Relaxed structures from a DFT study of interstitial O in GaAl3P4 (P-43m)

They can include metastable forms and reference structures, such as a clean host or a free molecule. Learned potentials proposed many of the starting structures, and made any amorphous part.

A periodic cell (Al18Ga6OP24, charge -2), relaxed in r2SCAN with forces of up to 0.16 eV/Å left:
49
Lattice="-5.4726 -5.4726 5.4726 -5.4726 5.4726 5.4726 -5.4726 0 -10.9453" pbc="T T T"
Al -8.235 -0.049 -8.174
P -6.866 1.395 -6.877
P -9.487 -1.466 -6.746
Ga -5.389 0.075 -5.572
Ga -10.898 -0.047 -5.48
Al -8.207 2.73 -5.471
Al -7.989 -2.946 -5.17
P -9.796 -4.148 -4.156
P -6.773 -1.147 -4.172
P -9.588 1.39 -4.105
Al -10.98 -2.729 -2.766
Al -8.176 0.046 -2.765
Al -13.663 0.015 -2.721
Al -2.808 -0.05 -2.733
Al -5.478 2.734 -2.737
Al -10.919 2.784 -2.733
P -4.197 -1.478 -1.457
P -9.476 4.201 -1.483
P -9.507 -1.411 -1.43
P -12.259 1.358 -1.412
P -6.834 1.386 -1.351
P -6.802 -4.145 -1.151
Al -8.17 -2.721 0.05
Ga -10.891 -0.033 -0.043
Ga -5.45 -0.049 -0.041
Ga -0.111 -0.042 -0.04
Al -8.23 2.778 -0.041
P -12.276 -1.41 1.329
P -9.518 1.352 1.329
P -9.562 -4.07 1.375
P -6.808 -1.355 1.416
P -4.104 1.332 1.369
P -6.859 4.059 1.413
O -12.542 1.592 1.598
Al -13.476 0.295 2.525
Al -11.247 2.523 2.518
Al -8.197 0.017 2.742
Al -5.478 2.695 2.746
Al -5.443 -2.728 2.794
P -6.902 -4.123 4.062
P -9.578 -1.365 4.12
P -6.829 1.346 4.136
P -4.116 4.095 4.097
Al -8.267 2.723 5.443
Al -8.217 -2.754 5.475
Ga -10.929 -0.043 5.583
P -6.866 -1.356 6.829
P -6.901 4.064 6.828
P -9.568 1.362 6.887

A periodic cell (Al18Ga6OP24), relaxed in r2SCAN with forces of up to 0.65 eV/Å left:
49
Lattice="-5.4726 -5.4726 5.4726 -5.4726 5.4726 5.4726 -5.4726 0 -10.9453" pbc="T T T"
P -6.853 1.378 -6.887
P -9.556 -1.33 -6.836
Al -8.217 -2.733 -5.474
Ga -5.496 0.013 -5.517
Al -8.234 2.721 -5.529
P -9.706 -4.102 -4.251
P -6.841 -1.359 -4.104
P -9.586 1.381 -4.119
Al -10.933 -2.736 -2.759
Al -8.216 0.011 -2.751
Al -2.734 0.076 -2.797
Al -11.006 2.701 -2.761
Al -5.357 -2.597 -2.728
O -7.737 -4.406 -2.083
P -9.565 -1.361 -1.374
P -4.033 -1.25 -1.354
P -12.35 1.36 -1.372
P -6.854 1.39 -1.391
P -9.663 4.038 -1.39
P -6.61 -3.789 -1.119
Ga -0.1 0.015 -0.115
Ga -10.96 0.012 -0.02
Ga -5.469 0.068 -0.008
Al -8.232 2.743 -0.03
Al -8.186 -2.57 0.136
P -9.597 -4.068 1.316
P -12.331 -1.404 1.3
P -6.871 4.128 1.337
P -1.378 -1.34 1.354
P -9.6 1.395 1.363
P -4.105 1.42 1.357
P -6.808 -1.225 1.457
Al -13.953 -0.175 2.482
Al -10.966 -2.721 2.714
Al -5.452 -2.675 2.743
Al -2.75 0.024 2.705
Al -5.508 2.759 2.709
Al -8.233 0.086 2.782
P -6.88 -4.031 4.032
P -9.6 -1.338 4.086
P -6.848 1.422 4.128
P -4.141 4.109 4.071
Al -8.218 -2.693 5.454
Ga -10.904 0.023 5.52
Ga -5.481 0.018 5.465
Al -8.213 2.782 5.48
P -6.843 -1.348 6.835
P -9.556 1.414 6.869
Al -8.223 0 8.206

A periodic cell (Al18Ga6OP24, charge +2), relaxed in r2SCAN with forces of up to 0.42 eV/Å left:
49
Lattice="-5.4726 -5.4726 5.4726 -5.4726 5.4726 5.4726 -5.4726 0 -10.9453" pbc="T T T"
P -6.891 1.351 -6.775
Al -8.02 -2.532 -5.683
Ga -10.912 -0.027 -5.493
Ga -5.51 0.002 -5.41
Al -8.243 2.775 -5.435
P -9.603 -4.051 -4.804
P -12.155 -1.53 -4.13
P -9.58 1.35 -4.109
P -6.858 -1.379 -4.04
O -9.588 -4.115 -3.144
Al -2.8 -0.013 -2.797
Al -10.921 2.758 -2.777
Al -8.234 0.018 -2.706
Al -10.861 -2.805 -2.504
P -4.104 -1.373 -1.376
P -12.273 1.325 -1.435
P -6.862 1.38 -1.37
P -6.825 -4.07 -1.282
P -9.56 -1.329 -1.283
P -9.639 4.079 -1.303
Ga -5.479 -0.005 -0.037
Al -8.221 2.712 0.02
Al -8.2 -2.707 0.072
Ga -10.969 0.026 0.065
P -4.101 1.376 1.307
P -9.64 -4.055 1.377
P -6.81 -1.349 1.382
P -12.456 -1.235 1.416
P -9.579 1.365 1.402
P -6.865 4.096 1.358
Al -5.427 -2.764 2.661
Al -8.194 -0.007 2.75
Al -2.722 0.064 2.661
Al -5.5 2.685 2.674
Al -11.018 -2.674 2.752
Al -10.938 2.713 2.767
Al -13.764 0.078 2.98
P -6.876 -4.092 3.979
P -4.093 -1.324 3.995
P -4.074 4.032 3.993
P -9.572 -1.365 4.098
P -6.822 1.35 4.11
Ga -5.613 5.31 5.223
Al -8.191 -2.758 5.426
Al -8.203 2.724 5.444
Ga -10.931 -0.035 5.489
P -9.515 1.316 6.813
P -6.829 4.118 6.814
Al -8.135 -0.085 8.135

A periodic cell (Al18Ga6OP24, charge +2, atomic moments summing to 1.1 μB), relaxed in r2SCAN with forces of up to 0.43 eV/Å left:
49
Lattice="-5.4726 -5.4726 5.4726 -5.4726 5.4726 5.4726 -5.4726 0 -10.9453" pbc="T T T"
P -6.901 1.36 -6.774
Al -7.994 -2.568 -5.714
Ga -10.911 -0.036 -5.472
Ga -5.513 -0.001 -5.411
Al -8.236 2.788 -5.432
P -9.645 -4.042 -4.796
P -12.164 -1.528 -4.112
P -9.56 1.346 -4.114
P -6.862 -1.393 -4.048
O -9.592 -4.109 -3.118
Al -13.596 -0.085 -2.819
Al -2.817 -0.014 -2.813
Al -10.895 2.75 -2.788
Al -8.228 0.01 -2.709
Al -10.869 -2.808 -2.52
P -12.249 1.328 -1.465
P -4.1 -1.371 -1.375
P -6.852 1.38 -1.382
P -6.814 -4.069 -1.277
P -9.56 -1.331 -1.286
P -9.637 4.085 -1.302
Ga -5.48 0 -0.036
Al -8.211 2.715 0.01
Al -8.19 -2.702 0.065
Ga -10.964 0.034 0.05
P -4.114 1.371 1.31
P -9.648 -4.038 1.368
P -1.369 -1.361 1.356
P -6.807 -1.341 1.382
P -12.454 -1.215 1.423
P -9.561 1.367 1.405
P -6.859 4.101 1.364
Al -5.431 -2.763 2.66
Al -11.024 -2.657 2.737
Al -2.73 0.059 2.684
Al -5.5 2.685 2.684
Al -8.193 -0.011 2.754
Al -10.937 2.707 2.761
Al -13.765 0.092 2.967
P -6.889 -4.094 3.978
P -4.101 -1.342 4.015
P -4.076 4.048 4.008
P -9.568 -1.374 4.108
P -6.812 1.347 4.129
Ga -5.659 5.292 5.197
Al -8.183 -2.759 5.443
Al -8.211 2.715 5.446
Ga -10.924 -0.033 5.486
P -9.52 1.316 6.823

A periodic cell (Al18Ga6OP24, charge -1, atomic moments summing to 0.5 μB), relaxed in r2SCAN with forces of up to 0.32 eV/Å left:
49
Lattice="-5.4726 -5.4726 5.4726 -5.4726 5.4726 5.4726 -5.4726 0 -10.9453" pbc="T T T"
Al -8.218 -0.04 -8.18
P -6.862 1.4 -6.878
P -9.491 -1.442 -6.74
Ga -5.374 0.089 -5.589
Ga -10.91 -0.037 -5.47
Al -8.205 2.736 -5.471
Al -7.99 -2.959 -5.181
P -9.803 -4.166 -4.164
P -6.765 -1.121 -4.179
P -9.588 1.394 -4.111
Al -10.968 -2.73 -2.768
Al -2.803 -0.046 -2.77
Al -8.188 0.059 -2.757
Al -13.652 0.01 -2.716
Al -10.924 2.784 -2.742
P -9.481 4.196 -1.485
P -9.495 -1.416 -1.429
P -4.207 -1.439 -1.441
P -12.251 1.36 -1.409
P -6.834 1.394 -1.356
Ga -10.891 -0.041 -0.045
Ga -5.484 -0.025 -0.016
Al -8.232 2.774 -0.044
Al -8.157 -2.712 0.057
P -12.277 -1.402 1.33
P -1.437 -1.404 1.338
P -9.52 1.349 1.328
P -9.562 -4.064 1.366
P -6.804 -1.353 1.437
P -4.1 1.332 1.37
P -6.856 4.053 1.402
O -12.583 1.606 1.625
Al -13.486 0.278 2.54
Al -11.253 2.502 2.51
Al -10.949 -2.73 2.732
Al -5.471 2.694 2.745
Al -5.441 -2.748 2.808
Al -8.204 0.014 2.75
P -6.911 -4.14 4.067
P -9.573 -1.373 4.123
P -6.829 1.348 4.127
P -4.111 4.092 4.088
P -12.268 1.315 4.339
Al -8.279 2.695 5.436
Ga -5.581 5.411 5.413
Al -8.21 -2.757 5.476
Ga -10.908 -0.056 5.588
P -6.86 -1.361 6.833
P -9.564 1.355 6.897

A periodic cell (Al18Ga6OP24, charge +1, atomic moments summing to 0.6 μB), relaxed in r2SCAN with forces of up to 0.58 eV/Å left:
49
Lattice="-5.4726 -5.4726 5.4726 -5.4726 5.4726 5.4726 -5.4726 0 -10.9453" pbc="T T T"
P -6.86 1.378 -6.886
P -9.561 -1.325 -6.838
Al -8.219 -2.724 -5.483
Ga -5.495 0.02 -5.526
Al -8.249 2.719 -5.544
P -9.675 -4.081 -4.209
P -6.849 -1.357 -4.107
P -9.589 1.38 -4.124
Al -10.957 -2.724 -2.754
Al -5.33 -2.599 -2.791
Al -8.218 0.023 -2.752
Al -2.739 0.083 -2.779
Al -11.016 2.697 -2.777
P -9.569 -1.356 -1.384
P -4.058 -1.268 -1.361
P -12.358 1.364 -1.378
P -6.855 1.395 -1.392
P -9.683 4.032 -1.4
P -6.608 -3.751 -1.108
Ga -0.078 0.022 -0.081
Al -8.234 2.754 -0.053
Ga -10.974 0.012 -0.03
Ga -5.476 0.072 -0.013
Al -8.231 -2.554 0.16
P -9.602 -4.07 1.331
P -12.344 -1.409 1.279
P -9.586 1.388 1.339
P -4.112 1.424 1.348
P -6.884 4.151 1.325
P -1.382 -1.333 1.354
P -6.81 -1.234 1.445
Al -13.947 -0.207 2.485
Al -10.988 -2.716 2.705
Al -2.755 0.03 2.702
Al -5.503 2.767 2.7
Al -5.466 -2.665 2.757
Al -8.224 0.09 2.763
O -13.117 0.863 3.55
P -6.875 -4.033 4.051
P -9.603 -1.328 4.065
P -6.853 1.428 4.108
P -4.152 4.124 4.065
Al -8.221 -2.691 5.456
Ga -5.481 0.032 5.453
Al -8.195 2.8 5.46
Ga -10.825 -0.024 5.578
P -6.849 -1.336 6.821
P -9.55 1.45 6.863
Al -8.22 -0.007 8.209

A periodic cell (Al18Ga6OP24, charge +1, atomic moments summing to 0.5 μB), relaxed in r2SCAN with forces of up to 0.47 eV/Å left:
49
Lattice="-5.4726 -5.4726 5.4726 -5.4726 5.4726 5.4726 -5.4726 0 -10.9453" pbc="T T T"
Al -8.188 -0.051 -8.187
P -9.572 -1.387 -6.812
P -6.846 1.337 -6.835
Al -8.215 -2.773 -5.457
Ga -5.471 -0.025 -5.46
Al -8.276 2.709 -5.528
Ga -10.947 -0.034 -5.44
P -9.584 -4.14 -4.092
P -12.331 -1.379 -4.075
P -6.846 -1.389 -4.117
P -9.585 1.356 -4.1
P -12.244 4.094 -4.058
Al -8.237 -0.049 -2.763
Al -10.967 -2.773 -2.736
Al -10.891 2.71 -2.666
Al -5.566 2.746 -2.745
Al -2.908 0.184 -2.57
P -6.87 -4.062 -1.395
P -9.606 -1.392 -1.379
P -4.086 -1.426 -1.368
P -12.335 1.344 -1.363
P -6.835 1.274 -1.404
P -9.468 4.044 -1.23
Al -8.234 -2.723 0.004
Ga -10.999 -0.053 -0.013
Ga -5.473 -0.073 -0.012
Al -8.168 2.481 0.073
P -12.399 -1.388 1.344
P -4.076 1.273 1.346
O -6.842 3.019 1.315
P -9.639 -4.053 1.372
P -6.858 -1.39 1.38
P -9.638 1.268 1.409
P -6.728 4.693 1.517
Al -5.564 2.494 2.649
Al -10.957 2.734 2.707
Al -5.472 -2.715 2.752
Al -8.247 -0.069 2.767
Al -13.7 -0.03 2.765
P -4.232 4.047 3.979
P -9.633 -1.412 4.13
P -6.886 1.294 4.142
P -6.839 -4.046 4.161
Ga -10.808 0.189 5.36
Al -8.231 -2.724 5.526
Al -8.13 2.765 5.504
Ga -5.473 5.452 5.464
P -9.521 1.447 6.854
Al -8.235 -0.014 8.206

A periodic cell (Al18Ga6OP24, charge +1, atomic moments summing to 0.5 μB), relaxed in r2SCAN with forces of up to 0.53 eV/Å left:
49
Lattice="-5.4726 -5.4726 5.4726 -5.4726 5.4726 5.4726 -5.4726 0 -10.9453" pbc="T T T"
P -6.865 1.343 -6.827
Al -8.492 -2.99 -5.721
Ga -5.316 0.157 -5.478
Al -8.25 2.715 -5.483
O -7.359 -1.91 -4.996
P -9.681 -4.184 -4.111
P -9.61 1.345 -4.111
P -6.597 -1.067 -3.906
Al -11.008 -2.758 -2.769
Al -2.73 0.006 -2.76
Al -11.007 2.714 -2.73
Al -8.288 0.089 -2.613
P -12.383 1.25 -1.479
P -6.898 -4.11 -1.403
P -9.634 -1.39 -1.394
P -4.101 -1.33 -1.36
P -9.617 4.096 -1.37
P -6.829 1.417 -1.345
Al -8.198 -2.677 -0.045
Ga -11.026 -0.025 -0.028
Ga -5.47 0.036 0.018
Al -8.245 2.754 0.001
P -6.873 -1.323 1.32
P -9.635 1.367 1.326
P -9.492 -3.999 1.387
P -12.36 -1.39 1.351
P -4.102 1.374 1.379
P -6.868 4.097 1.352
Al -5.564 -2.756 2.663
Al -10.96 -2.707 2.715
Al -13.728 -0.028 2.702
Al -8.248 0.003 2.713
Al -2.761 -0.029 2.742
Al -5.51 2.716 2.721
Al -10.865 2.671 2.843
P -4.228 -1.382 4.01
P -6.865 -4.123 4.085
P -9.601 -1.365 4.083
P -6.888 1.361 4.087
P -4.154 4.066 4.092
Al -8.242 -2.761 5.433
Ga -10.986 -0.018 5.437
Ga -5.522 -0.027 5.457
Al -8.242 2.703 5.476
Ga -5.549 5.408 5.453
P -6.884 -1.41 6.792
P -9.641 1.347 6.806
P -6.896 4.064 6.843
Al -8.29 -0.085 8.128

A periodic cell (Al18Ga6OP24), relaxed in r2SCAN with forces of up to 0.47 eV/Å left:
49
Lattice="-5.4726 -5.4726 5.4726 -5.4726 5.4726 5.4726 -5.4726 0 -10.9453" pbc="T T T"
Ga -5.484 0 -10.929
P -6.841 -1.358 -9.548
P -9.589 -1.356 -6.786
P -6.882 1.334 -6.84
Ga -5.502 -0.07 -5.506
Al -8.282 2.718 -5.526
Al -8.222 -2.755 -5.444
Ga -10.947 0.01 -5.434
P -9.582 -4.121 -4.074
P -6.858 -1.401 -4.085
P -4.133 1.28 -4.15
P -9.585 1.359 -4.086
P -12.271 -1.348 -4.011
Al -5.741 2.489 -2.946
Al -10.951 -2.777 -2.688
Al -8.284 -0.085 -2.729
Al -13.668 0.025 -2.684
Al -2.762 -0.017 -2.723
Al -10.956 2.719 -2.729
P -4.118 -1.389 -1.356
P -6.953 1.246 -1.362
P -9.58 4.069 -1.382
P -9.605 -1.427 -1.328
P -12.3 1.372 -1.327
Al -8.223 -2.766 0.032
Ga -10.946 -0.032 0.027
Ga -5.497 -0.026 -0.002
Al -8.219 2.714 -0.007
P -12.414 -1.398 1.283
P -6.866 -1.374 1.408
P -9.578 1.352 1.397
P -4.135 1.369 1.371
P -6.851 4.111 1.359
Al -2.776 -0.013 2.741
Al -5.478 2.77 2.726
Al -5.499 -2.69 2.817
Al -13.671 -0.033 2.752
Al -8.124 0.099 2.775
Al -10.958 2.71 2.759
O -10.402 -1.936 3.579
P -6.872 -4.099 4.13
P -12.305 1.345 4.142
P -6.793 1.438 4.156
P -9.338 -1.102 4.405
Al -8.209 2.769 5.507
Al -8.132 -2.731 5.599
Ga -10.905 0.131 5.633
P -9.545 1.474 6.967
P -9.605 -1.348 9.555

A periodic cell (Al18Ga6OP24, charge -2), relaxed in r2SCAN with forces of up to 0.19 eV/Å left:
49
Lattice="-5.4726 -5.4726 5.4726 -5.4726 5.4726 5.4726 -5.4726 0 -10.9453" pbc="T T T"
P -6.869 1.4 -6.868
P -9.557 -1.358 -6.822
Ga -10.918 0.031 -5.458
Al -8.208 2.788 -5.529
Ga -10.893 -5.413 -5.438
Al -8.212 -2.764 -5.445
Ga -5.518 0.098 -5.408
P -12.281 -1.358 -4.088
P -6.849 -1.368 -4.114
P -9.548 1.422 -4.088
P -9.473 -4.167 -4.022
Al -10.897 -2.767 -2.756
Al -10.987 2.791 -2.751
Al -13.667 0.016 -2.74
Al -8.202 -0.038 -2.742
Al -2.765 0.075 -2.74
Al -5.755 2.977 -2.531
O -7.009 3.939 -1.558
P -9.568 -1.374 -1.389
P -4.069 -1.377 -1.39
P -6.811 1.184 -1.352
P -12.316 1.401 -1.407
P -6.813 -4.008 -1.347
P -9.779 4.177 -1.345
Al -7.986 2.987 -0.311
Ga -10.862 0.096 -0.06
Al -8.237 -2.732 0.037
Ga -5.448 -0.078 0.016
P -12.273 -1.3 1.149
P -1.378 -1.33 1.33
P -9.47 1.486 1.269
P -6.835 -1.38 1.408
P -4.108 1.389 1.358
P -6.835 4.183 1.419
P -9.663 -3.986 1.465
Al -2.737 0.016 2.728
Al -8.21 0.067 2.691
Al -10.906 2.736 2.689
Al -5.489 2.779 2.722
Al -5.459 -2.726 2.764
Al -13.443 -0.278 2.955
P -6.828 -4.079 4.132
P -9.503 -1.297 4.113
P -6.813 1.384 4.099
Al -8.192 -2.692 5.469
Ga -10.941 0.038 5.463
Al -8.188 2.75 5.453
P -9.541 1.414 6.858
P -9.595 -1.338 9.549

A periodic cell (Al18Ga6OP24, charge +1, atomic moments summing to 0.5 μB), relaxed in r2SCAN with forces of up to 0.48 eV/Å left:
49
Lattice="-5.4726 -5.4726 5.4726 -5.4726 5.4726 5.4726 -5.4726 0 -10.9453" pbc="T T T"
Ga -5.497 0.035 -10.875
Al -8.317 0.111 -7.967
P -9.631 -1.391 -6.768
P -6.817 1.4 -6.745
Al -8.219 -2.754 -5.438
Ga -10.987 -0.011 -5.398
Ga -5.45 -0.026 -5.435
Al -8.196 2.76 -5.388
P -9.575 -4.105 -4.051
P -6.854 -1.378 -4.093
P -4.043 1.327 -4.099
P -9.63 1.402 -4.077
P -12.34 -1.394 -4.033
Al -2.655 -0.077 -2.784
Al -8.249 -0.003 -2.759
Al -10.936 -2.751 -2.69
Al -13.706 0.008 -2.693
Al -10.999 2.788 -2.701
P -4.07 -1.451 -1.464
P -9.566 -1.376 -1.356
P -12.329 1.374 -1.352
P -6.854 1.365 -1.434
P -15.035 -1.328 -1.257
P -9.561 4.1 -1.347
Ga -5.572 -0.164 -0.208
Al -8.193 -2.749 0
Ga -10.944 -0.011 -0.01
Al -8.175 2.717 -0.005
P -3.903 1.17 0.782
P -9.563 1.358 1.327
P -12.28 -1.359 1.408
P -6.822 -1.361 1.367
P -1.492 -1.244 1.443
P -6.695 3.966 1.387
O -4.153 1.417 2.438
Al -10.898 -2.764 2.713
Al -5.433 -2.736 2.706
Al -8.196 0.042 2.707
Al -10.954 2.677 2.693
Al -13.666 -0.007 2.769
Al -5.41 2.684 2.979
P -6.777 -4.132 4.035
P -9.554 -1.345 4.052
P -12.289 1.347 4.129
P -6.885 1.352 4.188
Al -8.039 -2.614 5.295
Ga -10.909 -0.026 5.485
Al -8.229 2.766 5.518
P -9.558 1.358 6.847

A periodic cell (Al18Ga6OP24, charge +1, atomic moments summing to 0.5 μB), relaxed in r2SCAN with forces of up to 0.35 eV/Å left:
49
Lattice="-5.4726 -5.4726 5.4726 -5.4726 5.4726 5.4726 -5.4726 0 -10.9453" pbc="T T T"
P -6.852 1.227 -6.954
P -9.565 -1.421 -6.849
P -9.551 4.049 -6.839
Al -8.338 2.441 -5.635
Al -8.192 -2.764 -5.472
Ga -5.497 -0.038 -5.504
Ga -10.926 5.42 -5.472
P -9.571 -4.116 -4.107
P -6.831 -1.396 -4.11
P -9.638 1.25 -4.115
P -4.103 1.346 -4.141
Al -8.21 -0.038 -2.753
Al -10.929 2.688 -2.764
Al -10.975 -2.769 -2.738
Al -13.658 -0.048 -2.725
Al -2.726 -0.017 -2.741
Al -5.333 2.639 -2.637
P -9.577 -1.401 -1.359
P -4.081 -1.389 -1.374
P -12.29 1.326 -1.351
P -6.848 1.36 -1.394
P -9.567 4.053 -1.372
P -6.795 -4.059 -1.315
Al -8.187 -2.717 0.026
Ga -5.458 -0.023 -0.02
Ga -10.736 0.133 -0.018
Al -8.132 2.78 -0.005
O -12.591 -2.25 0.825
P -6.809 -1.38 1.371
P -4.108 1.327 1.356
P -9.462 1.453 1.393
P -6.799 4.121 1.377
P -12.069 -0.996 1.612
Al -5.453 -2.772 2.734
Al -2.744 -0.105 2.661
Al -8.147 0.007 2.716
Al -5.459 2.708 2.725
Al -10.921 2.752 2.735
Al -13.756 0.118 2.894
P -6.815 -4.146 4.097
P -9.525 -1.341 4.111
P -6.818 1.339 4.096
Al -8.192 -2.811 5.476
Ga -5.505 -0.088 5.451
Ga -10.909 0.007 5.501
Al -8.194 2.692 5.453
P -6.863 -1.424 6.833
P -6.825 4.029 6.808
P -9.535 1.343 6.86

A periodic cell (Al18Ga6OP24), relaxed in r2SCAN with forces of up to 0.69 eV/Å left:
49
Lattice="-5.4726 -5.4726 5.4726 -5.4726 5.4726 5.4726 -5.4726 0 -10.9453" pbc="T T T"
P -6.87 1.34 -6.874
P -9.469 4.052 -6.747
Al -8.227 -2.772 -5.512
Ga -5.507 -0.009 -5.525
Ga -10.945 -0.092 -5.446
Al -8.142 2.693 -5.406
P -9.629 -4.117 -4.162
P -6.863 -1.375 -4.169
P -9.572 1.32 -4.115
Al -8.207 -0.033 -2.754
Al -2.889 0.112 -2.799
Al -10.962 2.69 -2.783
Al -10.961 -2.773 -2.747
Al -5.51 2.766 -2.723
P -6.898 -4.017 -1.499
P -9.604 -1.375 -1.402
P -4.101 -1.395 -1.422
P -12.337 1.339 -1.409
P -6.841 1.335 -1.383
P -9.628 4.109 -1.449
Al -8.296 2.702 -0.118
Al -8.239 -2.725 -0.04
Ga -5.474 -0.052 -0.017
Ga -10.964 -0.011 -0.029
P -7.119 4.371 1.075
P -9.691 -4.024 1.3
P -6.855 -1.405 1.343
P -9.572 1.345 1.341
P -4.055 1.265 1.342
P -12.312 -1.347 1.392
O -6.126 3.699 2.131
Al -10.946 2.763 2.645
Al -5.492 -2.777 2.705
Al -2.712 -0.085 2.707
Al -13.73 0.018 2.677
Al -8.209 -0.041 2.716
Al -5.245 2.498 2.958
P -6.871 -4.146 4.056
P -9.589 -1.381 4.106
P -4.119 -1.414 4.072
P -6.843 1.255 4.146
Ga -11.007 0.099 5.311
Al -8.223 2.684 5.435
Ga -5.493 5.411 5.423
Al -8.216 -2.775 5.461
P -6.862 -1.428 6.85
P -9.615 1.323 6.8
P -6.844 4.037 6.793
Al -8.242 -0.05 8.184

A periodic cell (Al18Ga6OP24), relaxed in r2SCAN with forces of up to 0.62 eV/Å left:
49
Lattice="-5.4726 -5.4726 5.4726 -5.4726 5.4726 5.4726 -5.4726 0 -10.9453" pbc="T T T"
Al -8.198 -0.031 -8.148
P -9.58 -1.375 -6.765
P -9.574 4.089 -6.819
P -6.823 1.234 -6.7
Al -8.204 -2.765 -5.417
Ga -5.464 -0.101 -5.351
Al -8.208 2.691 -5.447
Ga -10.945 5.431 -5.416
P -9.537 -4.177 -4.063
P -9.596 1.337 -4.064
P -12.321 4.076 -4.053
P -6.857 -1.433 -4.008
P -4.096 1.331 -4.036
O -11.815 -1.838 -3.116
Al -8.223 -0.036 -2.684
Al -2.733 -0.021 -2.674
Al -10.955 2.704 -2.693
Al -5.493 2.704 -2.711
Al -10.73 -2.968 -2.436
P -6.872 -4.13 -1.319
P -4.126 -1.368 -1.321
P -12.337 1.335 -1.346
P -6.851 1.347 -1.326
P -9.584 4.067 -1.323
P -9.473 -1.406 -1.217
Ga -10.963 -0.053 0.024
Al -8.222 2.707 0.038
Al -8.15 -2.766 0.133
Ga -5.483 -0.006 0.059
P -12.322 -1.418 1.395
P -9.626 1.365 1.39
P -4.095 1.357 1.428
P -6.863 4.095 1.395
P -6.85 -1.335 1.468
Al -5.479 2.756 2.745
Al -5.521 -2.692 2.831
Al -13.667 -0.064 2.78
Al -8.258 0.03 2.763
Al -10.957 2.699 2.814
P -9.638 -1.352 4.098
P -6.888 1.433 4.088
P -6.842 -4.125 4.17
Al -8.306 -2.759 5.428
Ga -5.513 0.073 5.429
Ga -10.985 -0.006 5.511
Al -8.236 2.752 5.516
P -7.14 -1.11 6.648
P -9.705 1.468 6.852
Al -8.372 0.135 8.22

A periodic cell (Al18Ga6OP24), relaxed in r2SCAN with forces of up to 0.67 eV/Å left:
49
Lattice="-5.4726 -5.4726 5.4726 -5.4726 5.4726 5.4726 -5.4726 0 -10.9453" pbc="T T T"
P -6.827 -1.355 -9.585
P -6.837 1.373 -6.883
Al -8.216 -2.633 -5.595
Ga -5.467 -0.018 -5.509
Al -8.206 2.725 -5.488
P -9.859 -3.813 -4.373
P -6.853 -1.377 -4.124
P -4.106 1.348 -4.146
P -9.577 1.368 -4.123
O -9.084 -4.535 -3.166
Al -11.113 -2.588 -2.798
Al -8.22 -0.009 -2.758
Al -2.756 -0.013 -2.782
Al -5.454 2.7 -2.76
Al -10.926 2.732 -2.747
P -9.6 -1.387 -1.418
P -4.106 -1.372 -1.394
P -12.3 1.381 -1.365
P -6.843 1.354 -1.393
P -9.561 3.99 -1.287
Ga -0.082 0.015 -0.101
Al -8.222 -2.761 -0.047
Ga -10.928 -0.009 -0.007
Ga -5.479 -0.009 -0.03
Al -8.186 2.661 0.054
P -12.278 -1.416 1.346
P -6.884 -1.353 1.321
P -4.122 1.381 1.33
P -9.58 1.33 1.397
P -6.825 4.094 1.367
Al -5.522 -2.695 2.695
Al -8.212 -0.017 2.747
Al -2.742 0.038 2.681
Al -10.952 2.717 2.726
Al -5.464 2.739 2.73
Al -13.474 -0.205 2.975
P -6.903 -4.074 4.028
P -4.149 -1.295 4.024
P -9.594 -1.377 4.091
P -6.857 1.391 4.083
P -12.209 1.351 4.19
Al -8.239 -2.727 5.443
Ga -5.494 0.038 5.449
Ga -10.872 -0.004 5.537
Al -8.207 2.756 5.466
P -6.968 -1.247 6.784
P -9.573 1.427 6.872
Al -8.253 0.068 8.238
P -9.578 -1.363 9.573

A periodic cell (Al18Ga6OP24, charge +2), relaxed in r2SCAN with forces of up to 0.58 eV/Å left:
49
Lattice="-5.4726 -5.4726 5.4726 -5.4726 5.4726 5.4726 -5.4726 0 -10.9453" pbc="T T T"
P -6.86 1.38 -6.885
P -9.559 -1.323 -6.835
Al -8.216 -2.711 -5.48
Ga -5.489 0.032 -5.533
Al -8.263 2.713 -5.55
P -9.666 -4.064 -4.191
P -6.844 -1.354 -4.103
P -9.597 1.376 -4.122
Al -5.292 -2.579 -2.817
Al -8.219 0.026 -2.75
Al -2.727 0.097 -2.767
Al -11.018 2.7 -2.78
Al -5.53 2.75 -2.769
Al -10.966 -2.711 -2.746
P -9.57 -1.353 -1.38
P -4.053 -1.255 -1.362
P -12.37 1.369 -1.381
P -6.859 1.393 -1.393
P -9.685 4.029 -1.391
P -6.624 -3.704 -1.14
Ga -0.07 0.016 -0.063
Al -8.236 2.744 -0.058
Ga -10.994 0.014 -0.024
Ga -5.479 0.076 -0.018
Al -8.262 -2.544 0.187
P -9.606 -4.075 1.342
P -12.352 -1.42 1.271
P -9.584 1.38 1.334
P -4.118 1.42 1.348
P -6.898 4.148 1.33
P -1.384 -1.335 1.356
P -6.806 -1.237 1.439
Al -13.949 -0.218 2.489
Al -2.754 0.029 2.704
Al -5.5 2.758 2.703
Al -5.468 -2.654 2.764
Al -8.222 0.089 2.757
O -13.053 0.827 3.542
P -6.862 -4.023 4.062
P -9.604 -1.335 4.054
P -6.854 1.423 4.105
P -4.16 4.128 4.063
Ga -5.482 0.033 5.447
Al -8.186 2.81 5.442
Al -8.217 -2.7 5.464
Ga -10.792 -0.105 5.617
P -6.853 -1.332 6.815
P -9.576 1.47 6.826
Al -8.224 -0.016 8.205
